DFT results

LDA run on hcp lanthanum (P63/mmc, hexagonal), uniaxially strained by +1.2% along [11-20] finished: near-Fermi-level density of states (DOS, window half-width ≈ 0.2 eV) = 1.686 states/eV per atom, Fermi-surface average of v_F = 3.940 10⁵ m/s, E(ε) − E(0) = 0.791 meV/atom, uniaxial normal stress (compression negative) = 0.411 GPa
r²SCAN run on gold(I) iodide, 2D sheet (remark: doubtful: it relaxed to a cell whose proportions differ from the given one's by over 8%) finished: E_vac − E_CBM = 2.94 eV